Formula & Space group & System & Theory & Remark & Surface energy σ [J m⁻²] & experiment \\
\hline
(010) ordered Sc0.5Al0.5N surface & No. 8 & 10.1 Å thick layer & DFT (PBE) & - & 1.6 & - \\
(11-20) Si2CGe surface & No. 156 & 5.2 Å thick layer & PET-OMAD-S (machine-learned potential) & - & 0.8 & - \\
rock-salt LaAs & Fm-3m & (110) surface, 19.7 Å film & DFT (PBE) & - & 1.1 & - \\
(11-20) Ga4P2AsSb surface & No. 160 & 10.2 Å thick layer & DFT (PBE) & - & 0.5 & - \\
(001) B31 manganese phosphide surface & - & 11.7 Å thick layer & DFT (PBE) & - & 2.0 & - \\
L10 MnGa & P4/mmm & (101) surface, 10.9 Å film & SevenNet-0 (machine-learned potential) & - & 1.2 & - \\
(100) Fe3Co2Pd surface & No. 65 & 8.0 Å thick layer & MACE-MPA-0 (machine-learned potential) & - & 1.9 & - \\
Mg5ZnO6 & C2/m & (100) surface, 19.0 Å film & DFT (PBEsol) & - & 1.0 & - \\
LuF3 (lutetium fluoride) & No. 164 & (11-20)-oriented surface, 5.8 Å thick layer & PET-OMat-S (machine-learned potential) & - & 0.5 & - \\
(0001) hcp copper surface & - & 19.1 Å thick layer & revPBE & doubtful: it includes the strain energy of another functional's geometry & 1.1 & Cu (Fm-3m): mean surface energy = 1.65 J/m² \\
(001) Co2Ni3 surface & No. 71 & 18.4 Å thick layer & MEAM (force field) & - & 2.0 & - \\
(100) MnFe5 surface & No. 12 & 3.4 Å thick layer & SevenNet-0 (machine-learned potential) & - & 2.2 & - \\
(010) ordered PtGe0.5Si0.5 surface & No. 26 & 12.0 Å thick layer & DFT (PBEsol) & - & 1.9 & - \\
Ru2Cu3Al5 & C2/m & (110) surface, 15.9 Å film & DFT (PBEsol) & - & 1.9 & - \\
(11-20) RuIr surface & No. 166 & 9.4 Å thick layer & DFT (PBEsol) & - & 3.4 & - \\
(11-20) ilmenite-type zinc metagermanate surface & - & 7.6 Å thick layer & rigid-ion Morse (force field) & - & 1.9 & - \\
Mo (molybdenum) & No. 229 & (111)-oriented surface, 4.5 Å thick layer & DFT (PBE) & - & 3.0 & Mo (Im-3m): mean surface energy = 2.6 J/m² \\
(111) cubic lutetium dihydride surface & - & 8.7 Å thick layer & PBE+D3 & doubtful: it includes the strain energy of another functional's geometry & 1.2 & - \\
(001) rock-salt tin(II) telluride surface & - & 6.3 Å thick layer & rSCAN & doubtful: it includes the strain energy of another functional's geometry & 0.1 & - \\
(010) ordered Mg0.5Zn0.5O surface & No. 8 & 8.1 Å thick layer & rigid-ion Morse (force field) & - & 1.3 & - \\
Ca3H2I4 & I4/mmm & (100) surface, 8.9 Å film & DFT (r2SCAN) & - & 0.1 & - \\
(11-20) ordered Ga0.5Al0.5As surface & No. 156 & 16.0 Å thick layer & DFT (PBEsol) & - & 0.7 & - \\
Mn2AlSb & P21 & (100) surface, 9.9 Å film & MACE-MPA-0 (machine-learned potential) & - & 0.8 & - \\
(11-20) TaPbSe2 surface & No. 187 & 3.5 Å thick layer & DFT (r2SCAN) & doubtful: it includes the strain energy of another functional's geometry & 0.8 & - \\